{"compound": "Zn₄SeS₃", "space_group": "P4̄3m, #215", "system": "aluminum interstitial, an ordered alloy", "method": "r2SCAN", "distance between Al and its nearest neighbor S in the +3 charge state [Å]": 2.24, "distance between Al and its nearest neighbor S in the -1 charge state [Å]": 2.20}